With LDA, we obtain for VCrP (space group #189) (remark: doubtful: it includes the strain energy of another functional's geometry) an E_form of -0.75 eV atom⁻¹. With PBEsol, we obtain for Hg3S2Se (space group #186) an E_form of -0.17 eV atom⁻¹. Calculations on Sc4ZrN (space group #15) with MACE-MPA-0 (machine-learned potential) yield an E_form of -0.59 eV atom⁻¹. With HSE06, we obtain for Hf5WCo4 (space group #123) an E_form of -0.39 eV atom⁻¹. With r2SCAN, we obtain for MgZn2Cl6 (space group C2/m) (remark: doubtful: it includes the strain energy of another functional's geometry) an E_form of -1.61 eV atom⁻¹. With HSE06, we obtain for TiMnTe8 (space group P422) (remark: doubtful: it includes the strain energy of another functional's geometry) an E_form of -0.27 eV atom⁻¹. Calculations on K2O8IBr (space group #119) with LDA (remark: doubtful: it includes the strain energy of another functional's geometry) yield an E_form of -0.65 eV atom⁻¹. With RPA@PBEsol, we obtain for NbMo2C2 (space group #166) (remark: doubtful: it includes the strain energy of another functional's geometry) an E_form of -0.31 eV atom⁻¹. In experiments on BiSeI (Pnma), the formation enthalpy is -27.2 kcal/mol (vapour pressure measurement). Calculations on BiSeI (space group P21/m) with RPA@r2SCAN yield an E_form of -0.52 eV atom⁻¹. With r2SCAN+D3(BJ), we obtain for C12H12Br2Cl2AgN2 (space group P-1) an E_form of -0.14 eV atom⁻¹. Calculations on MnRu3Al2 (space group P4/mmm) with LDA (remark: not the ground state; doubtful: it includes the strain energy of another functional's geometry) yield an E_form of -0.37 eV atom⁻¹. Calculations on NbTaGe (space group #139) with LDA (remark: doubtful: it includes the strain energy of another functional's geometry) yield an E_form of -0.35 eV atom⁻¹. With PET-MAD-S 1.6 (machine-learned potential), we obtain for AuCu5Sn6 (space group #12) an E_form of 0.00 eV atom⁻¹. With r2SCAN, we obtain for BaSrFe4O8 (space group P-31m) (remark: not the ground state) an E_form of -2.08 eV atom⁻¹. With PBEsol, we obtain for Y6IrSe12 (space group #148) an E_form of -1.40 eV atom⁻¹. Calculations on In7NAs6 (space group #160) with PBEsol yield an E_form of -0.07 eV atom⁻¹. Calculations on Mg2BiI (space group #123) with PBEsol yield an E_form of -0.47 eV atom⁻¹. Calculations on YTiH6 (space group #225) with PBEsol yield an E_form of 0.00 eV atom⁻¹. Calculations on V5Co7 (space group #12) with PET-OMat-S (machine-learned potential) yield an E_form of -0.10 eV atom⁻¹. With HSE06, we obtain for B5AlN4P2 (space group #146) (remark: doubtful: it includes the strain energy of another functional's geometry) an E_form of -0.63 eV atom⁻¹. Calculations on La8Bi2Te4SeS (space group C2/m) with r2SCAN yield an E_form of -1.82 eV atom⁻¹. Experimentally, Na3CrCl6 (P-31c) has a formation enthalpy of -415.7 kcal/mol, or -1.803 eV/atom. Calculations on Na3CrCl6 (space group #163) with PET-OMat-S (machine-learned potential) yield an E_form of -1.72 eV atom⁻¹. With rVV10, we obtain for CoC4N2H4F2 (space group #65) (remark: not the ground state) an E_form of -0.45 eV atom⁻¹. With HSE06, we obtain for ScO2 (space group #225) an E_form of -2.41 eV atom⁻¹.